Calculations on the recoil ejection of O from the surface of clean monoclinic ZrO2(-111) surface (oxygen at a depth of 0.45 Å from the slab's highest atom, attached through 3 O–Zr bonds, recoiling perpendicularly outward, 0 K, 1.33 nm² cell) with r2SCAN molecular dynamics (remark: not checked against measurements) yield an estimated final outward KE of ejected O following a recoil of 10.53 eV of 0.38 eV and an estimated final outward KE of ejected O following a recoil of 13.45 eV of 3.51 eV.